crystal & symmetry & system & theory & remark & result \\
\hline
4H-silicon carbide & P6$_{3}$mc & hydrogen at an interstitial site adjacent to a carbon monovacancy, h configuration on the C sublattice, M(q = +3) = 0 μ_B, M(q = +2) = 1 μ_B, with the q = +3 state metastable & r2SCAN & one charge is never the lowest (negative U) & mass-weighted displacement ΔQ between the charge states (+3/+2) 1.35 amu^½ Å; largest displacement of an atom between the charge states (+3/+2) 0.72 Å \\
silicon-I & - & silicon interstitial, μ$_{tot}$(q = +2) = 0 μB, μ$_{tot}$(q = +1) = 1 μB & r2SCAN & one charge is never the lowest (negative U) & mass-weighted displacement ΔQ between the charge states (+2/+1) 2.85 amu^½ Å; largest displacement of an atom between the charge states (+2/+1) 0.47 Å \\
alpha-alumina & R$\bar{3}$c & oxygen-site nitrogen, μ$_{tot}$(q = +2) = 1 μB, μ$_{tot}$(q = +1) = 0 μB & HISS & the spin is unsure & mass-weighted displacement ΔQ between the charge states (+2/+1) 1.75 amu^½ Å; largest displacement of an atom between the charge states (+2/+1) 0.27 Å \\